bare Ru(0001), surface Ru atom (bonded to H and 9 Ru; level with the adsorbate-free surface's top heavy atom; one of 6 alike) beside the adsorbed product of the step H2 → H* + H* (H2 dissociates at a bond to H), coverage 0.99 per nm² by r2SCAN ΔSCF on r2SCAN+rVV10 geometries (remark: the product may have lower forms) => ruthenium 3d5/2 electron binding energy below the Fermi level after calibration against a single experimental peak 279.68 eV, Ru 3d5/2 BE shift from the substrate signal -0.32 eV, Ru 3d5/2 BE shift from the substrate line (initial-state part only) -0.24 eV, ΔBE_final(Ru 3d5/2) vs. substrate peak -0.08 eV
aqueous cleavage of the Si-N bond of Si(OH)3-NHSiH3 (a cluster model of silicon nitride) by acetic acid, 3 added explicit waters, c(etchant) = 1 mol/L, along the associative path by ωB97M-V/SMD//B3LYP-D4 (remark: this method missed its lab check) => G(reactant complex) − G(separated reactants) at 25 °C 17.1 kJ mol⁻¹, ΔG_TS1 relative to the sum of the isolated reactants (Si–O bond making, T = 25 °C) 52.6 kJ mol⁻¹, free energy of the adduct intermediate relative to the isolated reactants at 25 °C 18.4 kJ mol⁻¹, Gibbs free energy change ΔG on going from the separated reactants to the second TS (Si–N scission) at 25 °C 33.5 kJ mol⁻¹, Gibbs free energy of the product complex relative to the separated reactants at 25 °C 2.8 kJ mol⁻¹
gaseous AsH2Cl, name: chloroarsine by binary-encounter-Bethe (BEB) theory on Hartree-Fock orbitals with an ωB97M-V threshold (remark: not checked against measurements) => total electron-impact ionization cross section at the peak 7.82 Å², electron energy E_max at peak ionization cross section 64 eV
aqueous [Zr(C2H3O2)(OH)3(H2O)2], distorted octahedral, singlet, ligand bound by 1 carboxyl O; ligand, in any protonation state: acetate by B3LYP-D4/C-PCM with no outer waters => largest harmonic vibrational wave number ν̃ 3838 1/cm
gaseous ReS, name: rhenium monosulfide by binary-encounter-Bethe (BEB) theory on Hartree-Fock orbitals with an ωB97M-V threshold (remark: not checked against measurements; Hartree-Fock's electronic state may differ from DFT's; a ground state's spin is unsure) => total cross section for ionization by electron impact at 70 eV 9.79 Å², total cross section for ionization by electron impact at 100 eV 9.13 Å², total cross section for ionization by electron impact at 200 eV 6.89 Å², total cross section for ionization by electron impact at 500 eV 3.92 Å², total cross section for ionization by electron impact at 1000 eV 2.35 Å²
a-SiO2 with an OH site density of 4.1 sites/nm², (cyclopentadienyl)tris(dimethylamido)hafnium adsorbed on a full inhibitor layer of HCOOH (bound by HCOOH + OH* → CHO2* + H2O; 4.1 per nm²), less one molecule per cell,, supercell area of 1.45 nm² by transition-state theory on rev-vdW-DF2//r2SCAN+rVV10 (remark: not checked against measurements; one patch of a glass that a learned potential made; the slab has a lower form; with estimated vibrations) => kB T² d ln k_des/dT for molecular desorption at 250 °C 0.78 eV, log10 of the rate coefficient for molecular desorption in s⁻¹ at 150 °C 9.7, log10 of the rate coefficient for molecular desorption in s⁻¹ at 250 °C 11.6, log10 of the rate coefficient for molecular desorption in s⁻¹ at 350 °C 12.8
gas-phase abstraction from NbI5 by SiH3 to form NbI4 and SiH3I by ωB97X-D3(BJ) => Hirshfeld partial charge on the Nb atom of the first product 0.40 e, length of the newly formed Si–I bond in the second product 2.42 Å, Mayer bond index for the Si-I bond formed in the second product 1.14, Hirshfeld (stockholder) charge on the second product's Si atom 0.28 e
Sn-for-Si substitution in a freestanding monolayer of WSi2N4 by HSE06 hybrid DFT (remark: not checked against measurements) => formation energy when neutral (from α-Sn and diamond-structure Si) 4.37 eV